DFT results

Q: What does PBE0@PBE give for the (010) surface plane of ordered In<sub>0.2</sub>Ga<sub>0.4</sub>Al<sub>0.4</sub>As (Cm) (6.2 Å thin film)?
A: The theoretical bandgap is 1.69 eV.

Task: estimate the LDA result for the (010) surface of Mo4Ag (Fmmm) (6.6 Å film).
Answer: theoretical bandgap 0.00 eV

Q: What does LDA give for the (110) surface plane of Ni<sub>3</sub>Cd<sub>2</sub>Sn<sub>2</sub> (C2/m) (7.7 Å thin film)?
A: The theoretical bandgap is 0.00 eV.

Q: What does PBE give for TaNbW2O8 (Cmmm)?
A: The theoretical bandgap is 0.00 eV.

Task: estimate the PBE0 result for Al2AsP (P-4m2).
Answer: theoretical bandgap 2.65 eV

Q: What does r²SCAN+rVV10 give for an ultrathin sheet of BiSb<sub>3</sub>SeTe<sub>5</sub> (Cm) (1 ML)?
A: The theoretical bandgap is 0.87 eV.

Q: What does HSE06 give for a (110)-oriented film of AlSb (about 13 Å thick, with nitrogen in place of the outermost antimony) (remark: doubtful: the step to a band edge, which was taken from another method's bands, may not hold here)?
A: The theoretical bandgap is 0.00 eV.

Q: What does r2SCAN give for a (311)-oriented film of Rh (about 11 Å thick, with cobalt in place of the outermost rhodium)?
A: The theoretical bandgap is 0.00 eV.

Q: What does HSE06 give for ordered Sn<sub>0.5</sub>Si<sub>0.25</sub>Ge<sub>0.25</sub>O<sub>2</sub> (Immm)?
A: The theoretical bandgap is 3.29 eV.

Q: What does PBE+D3(BJ) give for the (11-20) surface plane of KO<sub>3</sub>Br (R3m) (9.1 Å thin film)?
A: The theoretical bandgap is 4.16 eV.

Q: What does HSE06@PBE give for MgCdO2 (P4/mmm)?
A: The theoretical bandgap is 1.83 eV.

Task: estimate the r²SCAN+D3(BJ) result for an ultrathin sheet of ordered In<sub>0.25</sub>Ga<sub>0.75</sub>Se (P2<sub>1</sub>/m) (3-layer).
Answer: theoretical bandgap 1.58 eV